With r2SCAN on HSE06 geometries, we obtain for Fe on the Si site in 3C-SiC in F-43m, No. 216 (3C polytype, charge 0, spin 2, about C3v symmetry, nucleus: Si with 4 C at 1.88 to 1.89 Å, 3.07 Å from the atom with the most spin, mean of 3 alike) (remark: may be spin-contaminated) a net unpaired spin inside the atomic Voronoi polyhedron of 0.012 electrons.